First-principles data

## GaAs (gallium monoarsenide), Ta-for-Ga substitution, charge +1, spin 1/2, about D2d symmetry, nucleus: As with 4 Ga at 2.45 to 2.46 Å, 4.7 Å from the atom with the most spin, mean of 8 alike
PBEsol on HSE06 geometries results
quadrupole coupling eQVzz/h of ⁷⁵As: 5.87 MHz
net spin on the atom (in its Voronoi cell): 0.002 electrons